r²SCAN gives a neutral vacancy on the Cu sublattice (V_Cu) in a sheet of CuCdAsBr (36 atoms per supercell) a mean density of states in a window of roughly ±0.4 eV centred on EF of 0.227 states/eV per atom. MACE-MPA-0 (machine-learned potential) predicts that a neutral Al-on-Ga antisite defect (Al_Ga) in InGaAl2O6 (R3) (relative to the pure elements, supercell of 40 atoms) has a defect formation enthalpy ΔHf of -2.84 eV. r²SCAN predicts that a neutral Ge vacancy (site 3 of 3) in Ge7SeTe6 (R3) (28-atom cell) has a mean radial shift ⟨Δr⟩ of the defect's first neighbours (negative if inward) of 0.035 angstrom and a displacement d_max of the most displaced host atom of 0.288 angstrom. RPBE predicts that the (0 1 0) surface plane of ordered W0.5Mo0.5Si2 (Cmmm) (film thickness 11.7 Å) has a WF of 4.37 eV. r²SCAN gives a neutral Te-on-Se antisite in a sheet of ScSbSeTe2 (35-atom cell) a vertical distance between the top and bottom atoms of 7.239 angstrom, a mean radial shift ⟨Δr⟩ of the defect's first neighbours (negative if inward) of 0.029 angstrom and a displacement d_max of the most displaced host atom of 0.054 angstrom. LDA predicts that Pb substituting for Ga (Pb_Ga) (site 2 of 2) in In3Ga2AlP6 (Cm) (1 in every 6 substituted) has a calculated ε(lowest unoccupied) − ε(highest occupied) of 0.000 eV. mBJ gives Zn substituting for Li (Zn_Li) in CsLi2Cl3 (Cmcm) (1 in every 8 substituted) a total magnetic moment per cell of 1 μB and a maximum local spin moment of 0.344 μB. GGA-PBEsol gives the (11-20) surface plane of HgZn2Te3 (P3m1) (film thickness 6.6 Å) a specific surface energy of 0.27 J m-2. PBE0@PBE predicts that As substituting for P (As_P) in zinc-blende gallium phosphide (F-43m) (1 in every 16 substituted) has a calculated largest spacing between adjacent energy levels near the Fermi level of 2.810 eV and a calculated ε(lowest unoccupied) − ε(highest occupied) of 2.810 eV. In the lab, undoped GaP (F-43m) shows a band gap of 2.24 eV (300 K). GGA-PBE gives the (1 0 0) surface plane of TiGaSb (Fdd2) (film thickness 5.3 Å) a mean distance to the closest neighbouring atom of 2.635 angstrom, a slab thickness between the outermost nuclei of 3.670 angstrom and a minimum interatomic distance of 2.611 angstrom. PET-OMAD-S (machine-learned potential) predicts that Ti3CN2 (P-3m1) has a formation enthalpy of -1.66 eV/atom. GGA-PBE gives the (0 1 0) surface plane of orthorhombic magnesium silicon nitride (film thickness 13.0 Å) a specific surface energy of 1.93 J m-2.